Simulation summary

ZnNiHoSi2 (I-4m2, No. 119) by r2SCAN -> r2SCAN square-wire resistivity ρ (w = 8 nm, T = 300 K) 36.8 micro-ohm cm